Calculated properties

- periodic (111) heterostructure of alternating SrTiO3 and SrSnO3 perovskite layers, 2 and 2 cation planes in turn, stress-free, space group Pc, pseudocubic axes a ≤ b ≤ c: PBEsol on r2SCAN+rVV10 geometries (remark: not checked against measurements) average Born effective charge of Sn along the a axis 4.73 e, average Z*bb(Sn) 4.74 e, mean Z*cc(Sn) 4.74 e, average Born effective charge of O along the a axis -2.69 e, average Z*bb(O) -2.71 e, mean Z*cc(O) -2.71 e